First-principles data

Si(001)–SiO$_{2}$ interface model 3, Si dangling bond (backed by three Si, a centre of the Pb family) with added OH (charge 0; 0.3 Å into the Si from the interface; nearest its centre are O at 0.5 Å, H at 1.0 Å and Si at 1.3 Å) in a stack; PBEsol on HSE06 geometries (remark: atoms' shifts narrowly missed their lab check; one small model of the interface; includes a wider rearrangement of the stack; atoms move off their sites); initial-state Si 2p binding-energy shift caused by the defect (one atom 1.3 Å from the defect's centre): 0.40 eV; initial-state O 1s binding-energy shift caused by the defect (one atom 2.7 Å from the defect's centre): 0.49 eV; initial-state Si 2p binding-energy shift caused by the defect (one atom 2.9 Å from the defect's centre): -0.07 eV; initial-state Si 2p binding-energy shift caused by the defect (one atom 3.1 Å from the defect's centre, the lower in value of 2 sorts there): -0.14 eV; initial-state Si 2p binding-energy shift caused by the defect (one atom 3.1 Å from the defect's centre, the higher in value of 2 sorts there): -0.05 eV; initial-state O 1s binding-energy shift caused by the defect (one atom 3.3 Å from the defect's centre): -0.06 eV
La-doped HfO2/SiO2 on Si(001), Si dangling bond (backed by two Si and one O) (charge +1; 0.9 Å into the Si from the Si/SiO2 interface at the channel's lower face; nearest its centre are Si at 0.0 Å, O at 1.6 Å and Si at 2.3 Å) in a stack; PBEsol on HSE06 geometries (remark: atoms' shifts narrowly missed their lab check; one small model of the interface); initial-state Si 2p binding-energy shift caused by the defect (one atom 0.0 Å from the defect's centre): 1.40 eV; initial-state O 1s binding-energy shift caused by the defect (one atom 1.6 Å from the defect's centre): 0.98 eV; initial-state Si 2p binding-energy shift caused by the defect (mean over 2 atoms 2.3 Å from the defect's centre): 0.66 eV; initial-state Si 2p binding-energy shift caused by the defect (one atom 3.0 Å from the defect's centre): 0.48 eV; initial-state Si 2p binding-energy shift caused by the defect (one atom 3.2 Å from the defect's centre): 0.53 eV; initial-state Si 2p binding-energy shift caused by the defect (one atom 3.4 Å from the defect's centre): 0.42 eV